Calculated properties

PBE run on As1 Ga2 P1 in Cm finished: volume per atom = 22 A^3/atom
GFN1-xTB (tight binding) run on Al1 In3 N4 in C2/m, under uniaxial strain of +2% in the [001] direction, other dimensions fixed finished: E(ε) − E(0) = 4.024 meV per atom, stress along the uniaxial loading direction (positive for tension) = 4.674 GPa
GFN1-xTB (tight binding) run on C1 Ge1 Si2 in P3m1, +1.5% isotropic strain within the (0001) plane finished: volume per atom = 17 A^3/atom
r²SCAN run on In1 Pd1 in Pm-3m finished: mean density of states in a window of roughly ±0.2 eV centred on EF = 0.314 states/eV per atom, Fermi velocity averaged over the Fermi surface = 11.07 10⁵ m/s
PBEsol run on As1 Ga1 In1 Sb1 in C2/m, under 4 GPa finished: volume per atom = 21 A^3/atom
PBE+U run on K2NiF4 in I4/mmm, +3% shear strain between [100] and [001] finished: net magnetization = 0.0 Bohr magnetons per atom
PBEsol run on Gd1 La1 O3 in P3m1 finished: density ρ = 7.662 g/cm3, average nearest-neighbor distance = 2.335 Å, cell parameter a = 3.810 Å, unit cell dimension c = 5.932 Å, average of the 4 shortest interatomic distances from the La site = 2.380 Å
PET-OMat-S (machine-learned potential) run on As1 P1 Ta2 in Imm2, -3% isotropic strain within the (001) plane finished: E(ε) − E(0) = 34.00 meV per atom, half-trace of the in-plane stress tensor (compression negative) = -10.93 GPa
PBE run on Hg1 O3 Pb1 in R32, -1% isotropic strain within the (0001) plane (remark: doubtful) finished: mean density of states in a window of roughly ±0.2 eV centred on EF = 0.149 states/eV per atom
MACE-MPA-0 (machine-learned potential) run on Ba1 O6 Sc2 Sn1 in R32 finished: ΔEf = -2.8 eV atom⁻¹
SevenNet-l3i5 (machine-learned potential) run on InCuS in Cmme (remark: doubtful: it relaxed to a cell whose proportions differ from the given one's by over 8%) finished: lowest zone-center optical phonon frequency (negative if imaginary) = -47.80 1/cm
HSE06@PBE run on Cl8 Hf1 Zr1 in P2 finished: calculated smallest direct gap = 5.233 eV
r²SCAN+rVV10 run on Ge3 O8 Sn5 in Imm2 finished: volume per atom = 16 A^3/atom
LDA run on SnSi3C2Ge2 in P3m1 finished: mean density of states in a window of roughly ±0.2 eV centred on EF = 0.204 states/eV per atom
PBE run on Mo2 Nb1 W1 in Fm-3m finished: bulk modulus B = 249 GPa
r²SCAN run on ZnTe in P63/mmc finished: mean density of states in a window of roughly ±0.2 eV centred on EF = 0.237 states/eV per atom, Fermi velocity averaged over the Fermi surface = 4.971 10⁵ m/s
LAK run on antifluorite Mg2Sn in Fm-3m finished: mean density of states in a window of roughly ±0.2 eV centred on EF = 0.062 states/eV per atom
MACE-MPA-0 (machine-learned potential) run on K2TaF4Cl2 in P4/mmm (remark: without LO-TO splitting) finished: top zone-centre optical mode = 476 1/cm
EAM (force field) run on Cu1 Ni1 in P-6m2 finished: volume per atom = 12 A^3/atom
r²SCAN run on PbMg5S3Se3 in Cm finished: calculated Eg = 2.6 eV
GFN1-xTB (tight binding) run on Mo1 Nb1 Se4 in P-6m2, +0.75% isotropic strain within the (0001) plane (remark: doubtful: it relaxed to a cell whose proportions differ from the given one's by over 8%) finished: mean density of states in a window of roughly ±0.2 eV centred on EF = 0.817 states/eV per atom, E(ε) − E(0) = 1.038 meV per atom, half-trace of the in-plane stress tensor (compression negative) = 1.027 GPa
PET-OMat-S (machine-learned potential) run on As1 Ga3 N4 in P3m1, using the InGa3N4 cell parameters (remark: without LO-TO splitting) finished: top zone-centre optical mode = 623 1/cm
PBE run on ZrSb2 in Fddd, -2.25% biaxial strain in the (100) plane finished: maximum distance from Sb to its first-shell neighbors = 3.265 Å, strain perpendicular to the (100) plane = 2.023 %
PBE run on Br6 Sn1 Zn1, 2D form, using the ZnGeBr6 cell parameters finished: electron affinity = 5.1 eV